When Mo2Te6Ti (space group R-3, no. 148) is calculated with mBEEF (remark: doubtful: it includes the strain energy of another functional's geometry), the E_f is -0.31 eV per atom.
We ran r²SCAN on IrSi2 (space group Pnnm, no. 58) and found that its computed band-gap energy is 0.00 eV.
We ran GGA-PBEsol on Fe3Hf2Ru3Si3Ti (space group Imm2, no. 44) and found that its Debye temperature from elastic constants is 481.8 K.
When Ga3AlP2Sb2 (space group R3m) is calculated with GGA-PBEsol, the V/N is 24.3 Å³ per atom.
We ran PET-MAD-S 1.6 (machine-learned potential) on CdPb4S2Se3 (space group Imm2, no. 44) (remark: without LO-TO splitting) and found that its top zone-centre optical mode is 241 cm^-1.
When half-Heusler LiPZn (P = 9 GPa) is calculated with GGA-PBEsol, the computed minimum direct energy gap is 2.237 eV.
When Cl3MgTl (space group Pm-3m, no. 221) is calculated with GGA-PBEsol, the lowest optical-branch frequency at the BZ center (negative for an imaginary mode) is 16.97 cm^-1.
When Al2CuIrMo2 (space group F222, no. 22) is calculated with GGA-PBEsol, the calculated density is 9.461 g cm⁻³, the mean nearest-neighbour distance is 2.468 Å, the lattice parameter a is 4.904 Å, the unit-cell edge length b is 7.795 Å, the c-axis lattice parameter is 9.213 Å and the mean distance between the Mo site and its first-shell neighbors is 2.450 Å.